Formula & Case & Functional & Remark & ΔE‡ (from the adsorbed state) [eV] & TS energy relative to separated reactants [eV] & Final-state energy with products adsorbed, relative to reactants at infinite separation [eV] & Energy of the separated products relative to the separated reactants [eV] & Product desorption energy [eV] \\
\hline
model SiOCH (amorphous SiO$_2$, methylated, Si-CH$_3$: 2.8/nm², OH: 1.4/nm²) after the step MoOF$_4$ + O-H* → O-MoOF$_3$* + HF & reaction MoOF3* + H2 → MoHOF2* + HF, surface cell area 1.45 nm² & optB88-vdW//r2SCAN+rVV10 & not checked against measurements; one patch of a glass that a learned potential made; the reference surface relaxed to a lower form; the slab may have a lower form & 1.57 & 1.46 & 0.69 & 1.30 & 0.61 \\